A sheet of TiAsCl was studied in DFT-PBEsol (remark: doubtful), where its electron affinity χ equals 4.40 eV. Within HSE06@PBE, a sheet of monoclinic HgSnSe2 [#8] (thickness of 2 layers) is found to have an electron affinity χ of 4.39 eV.